Computed values

- InGaZnO4 in the amorphous state, O atom (bonded to 2 In and 1 Ga; 3.27 Å from the defect) at an O vacancy holding one H (charge +1; as H on metal; the missing O was bonded to 2 In and 1 Zn; nearest metals In at 2.0 Å, In at 2.2 Å, Zn at 2.6 Å, Ga at 3.4 Å and Ga at 3.6 Å): LAK on r2SCAN geometries (remark: such values missed their lab check; a learned potential made the glass; includes a lasting rearrangement of the glass) quadrupole coupling C_Q of ¹⁷O 3.98 MHz
- amorphous InGaZnO_x (In/Ga/Zn molar ratio 3/1/2), O atom (neighbours Zn at 1.95 Å (which has 4 O), Zn at 2.15 Å (4 O), In at 2.15 Å (5 O), In at 2.26 Å (5 O); 2.6 Å from the defect) at an O vacancy holding one H (charge +1; as H on metal; the missing O was bonded to 1 In and 3 Zn; nearest metals Zn at 2.0 Å, In at 2.1 Å, Zn at 2.4 Å, Zn at 2.5 Å and Zn at 3.4 Å): DFT (r2SCAN) (remark: such values missed their lab check; a learned potential made the glass) quadrupole coupling C_Q of ¹⁷O 2.75 MHz, field-gradient asymmetry η 0.80